Formula; Symmetry; Case; Theory; Result; observed
CsZr9Se12; P-62m; -; r²SCAN; "mass density 5.53 g/cm³; energy relative to competing phases 80 meV per atom; crystal binding energy relative to isolated atoms 5.26 eV per atom; N(E_F) 0.79 per eV per atom"; -
CaTa2O6; Pmc21; -; r²SCAN; "mass density 7.12 g/cm³; energy relative to competing phases 28 meV per atom; crystal binding energy relative to isolated atoms 7.16 eV per atom"; -
SmAgS2; Pnma; -; r²SCAN; "mass density 5.59 g/cm³; energy relative to competing phases 3 meV per atom"; -
TaMo₂C₃; P6̄2m; -; r²SCAN; "mass density 10.57 g/cm³; energy relative to competing phases 149 meV per atom; crystal binding energy relative to isolated atoms 7.20 eV per atom; N(E_F) 0.33 per eV per atom"; -
Co3Ge2; Pnma; -; r²SCAN; "mass density 8.51 g/cm³; energy relative to competing phases 53 meV per atom; crystal binding energy relative to isolated atoms 4.42 eV per atom; N(E_F) 0.29 per eV per atom"; -
YNbC₂; Pnma; -; r²SCAN; "mass density 6.12 g/cm³; energy relative to competing phases 47 meV per atom; crystal binding energy relative to isolated atoms 6.97 eV per atom; N(E_F) 0.26 per eV per atom"; -
aluminum tantalate; Pbcn; -; r²SCAN; "mass density 7.52 g/cm³; energy relative to competing phases -28 meV per atom; crystal binding energy relative to isolated atoms 7.01 eV per atom"; density = 7.47 g/cm³ (alumotantite)
Zn₈SeS₇; Pmn2₁; -; r²SCAN+rVV10; "mass density 4.35 g/cm³; energy relative to competing phases 7 meV per atom; crystal binding energy relative to isolated atoms 3.30 eV per atom"; -
Rb₃BaIO₆; R3̄c; -; r²SCAN; "mass density 4.66 g/cm³; energy relative to competing phases 32 meV per atom; crystal binding energy relative to isolated atoms 3.60 eV per atom"; -
Co₂Pt₃Ge₃; Pbam; spin-paired calculation; r²SCAN; "mass density 13.42 g/cm³; crystal binding energy relative to isolated atoms 4.86 eV per atom; N(E_F) 0.555 per eV per atom"; -
NaSrAlH₂F₄; P321; -; r²SCAN+rVV10; "mass density 3.12 g/cm³; energy relative to competing phases 40 meV per atom; crystal binding energy relative to isolated atoms 4.37 eV per atom"; -
Ta6Pd16Al7; Fm-3m; -; LDA; "mass density 11.61 g/cm³; energy relative to competing phases 142 meV per atom; N(E_F) 0.68 per eV per atom"; -